Simulation summary

When the (120) surface of Zn5TeSe4 in I-4 is calculated with r2SCAN+rVV10, the IP is 5.8 eV.
When Cu2 S1 Se3 Si1 Zn1 in Cm, No. 8 is calculated with r2SCAN, the B0 is 76 GPa.